Calculated properties

CrAl₃ (space group I4/mmm, no. 139), Mn substitutional on Cr, substitution level 1/8
functional: LDA
remark: doubtful: it includes the strain energy of another functional's geometry
substitution energy: -0.4 eV

β-Mn-type Mo₃Al₂C, Si substitutional on Al, substitution level 1/8
functional: MS1
remark: doubtful: it includes the strain energy of another functional's geometry
substitution energy: 0.3 eV

Sr₃CaIrO₆ (space group R3̄c, no. 167), F substitutional on O, substitution level 1/24
functional: r2SCAN
remark: doubtful: the cells may differ in a second way, such as a distortion that only some of them made, so their differences needn't come from the stated change
substitution energy: -1.3 eV

ordered Ba₀.₅Sr₀.₅Al₂ (space group F4̄3m, no. 216), K substitutional on Sr, substitution level 1/4
functional: PBEsol
substitution energy: 1.3 eV

CeFe₂P₂ (space group I4/mmm, no. 139), Y substitutional on Ce, substitution level 1/5
functional: PBEsol
substitution energy: -0.3 eV

A15 Nb3Al (space group Pm-3n), Fe substituting for Nb, 1 in 24
functional: r2SCAN+rVV10
substitution energy: 0.9 eV

In₅AlN₄As₂ (space group P3m1, no. 156), Sn substitutional on In (site 1 of 5), substitution level 1/15
functional: PET-MAD-S 1.6 (machine-learned potential)
substitution energy: 0.5 eV

silicon dioxide (SiO₂) (space group C2/m, no. 12), Ge substitutional on O (site 8 of 8), substitution level 1/24
functional: r2SCAN+D3(BJ)
substitution energy: 7.4 eV

Zr3NbC2N2 (space group P-6m2), W substituting for Nb, 1 in 4
functional: r2SCAN
substitution energy: 1.1 eV

magnesium sesquicarbide (Mg₂C₃) (space group Pnnm, no. 58), Ga substitutional on Mg, substitution level 1/12
functional: PET-OMat-S (machine-learned potential)
substitution energy: 1.5 eV

Mg3GaAlN4 (space group Cc), In substituting for Al, 1 in 4
functional: SevenNet-0 (machine-learned potential)
substitution energy: 3.6 eV

AuAg₂ (space group Fddd, no. 70), Ga substitutional on Au, substitution level 1/8
functional: rev-vdW-DF2
remark: doubtful: it includes the strain energy of another functional's geometry
substitution energy: -0.1 eV

1T-hafnium diselenide (space group P3̄m1, no. 164), Sb substitutional on Hf, substitution level 1/9
functional: MACE-MPA-0+D3(BJ) (machine-learned potential)
substitution energy: 3.9 eV

TiIrCoAl (space group P4mm, no. 99), Ni substitutional on Ir, substitution level 1/8
functional: vdW-DF2
remark: doubtful: it includes the strain energy of another functional's geometry
substitution energy: 0.7 eV

Ta₄V₂C₃ (space group P3m1, no. 156), Nb substitutional on Ta (site 3 of 4), substitution level 1/16
functional: r2SCAN
substitution energy: 0.2 eV

In₂Ga₂AlAs₅ (space group I4̄m2, no. 119), Pb substitutional on In, substitution level 1/6
functional: r2SCAN
substitution energy: 1.6 eV

Ta₅In (space group C2/m, no. 12), Zr substitutional on Ta (site 1 of 3), substitution level 1/20
functional: r2SCAN
substitution energy: -0.2 eV

V5Mn6Ga (space group C2/m), Cr substituting for V (site 2 of 3), 1 in 10
functional: r2SCAN
remark: doubtful
substitution energy: 0.3 eV

OsSbTe (space group P2₁/c, no. 14), Ru substitutional on Os, substitution level 1/16
functional: optB88-vdW
remark: doubtful: it includes the strain energy of another functional's geometry
substitution energy: -0.7 eV

TiRh3 (space group Pm-3m), Ca substituting for Rh, 1 in 24
functional: r2SCAN
substitution energy: 2.3 eV

sodium permanganate (NaMnO₄) (space group P2₁/c, no. 14), Fe substitutional on Mn, substitution level 1/4
functional: r2SCAN+rVV10
substitution energy: 3.0 eV

ordered GaAs₀.₇₅Sb₀.₂₅ (space group Cm, no. 8), Te substitutional on Sb (site 2 of 2), substitution level 1/6
functional: HSE06
remark: doubtful: it includes the strain energy of another functional's geometry
substitution energy: 0.4 eV

Cu₁₁In₉ (space group P2/m, no. 10), Zn substitutional on In (site 1 of 5), substitution level 1/18
functional: PBEsol
substitution energy: -0.3 eV

ScCuGa₂ (space group P4/mmm, no. 123), Nb substitutional on Sc, substitution level 1/8
functional: HSE06
substitution energy: 0.2 eV

Zn6S5Te (space group R3), P substituting for S (site 3 of 3), 1 in 20
functional: r2SCAN+D3(BJ)-ATM
remark: doubtful: it includes the strain energy of another functional's geometry
substitution energy: 2.5 eV

Li₂MgIr (space group P4̄3m, no. 215), Cd substitutional on Mg (next to 4 Ir, 4 Li and 6 Mg), substitution level 1/8
functional: HSE06
substitution energy: 0.5 eV

ScZrPd₄Ga₂ (space group P6̄m2, no. 187), Ag substitutional on Pd (next to 3 Ga, 4 Pd, 3 Sc and 1 Zr), substitution level 1/16
functional: r2SCAN+SOC
remark: doubtful: it includes the strain energy of another functional's geometry
substitution energy: 1.2 eV

Hf3Ti2Se8Te2, Sb substituting for Se (site 1 of 8) in a sheet, 1 in 16
functional: PBEsol
substitution energy: 2.0 eV

zirconium fluoride (ZrF₄) (space group I4₁/amd, no. 141), Sb substitutional on Zr, substitution level 1/8
functional: PBEsol
substitution energy: 8.4 eV

Cd₅HgSe₆ (space group Cm, no. 8), I substitutional on Se (site 4 of 6), substitution level 1/18
functional: r2SCAN+rVV10
remark: doubtful: it includes the strain energy of another functional's geometry
substitution energy: 0.8 eV

RuSn2 (space group I4/mcm), Pt substituting for Sn, 1 in 16
functional: r2SCAN
substitution energy: 0.6 eV

corundum-type indium(III) oxide (space group R3̄c, no. 167), Re substitutional on In, substitution level 1/16
functional: PBEsol
substitution energy: 2.3 eV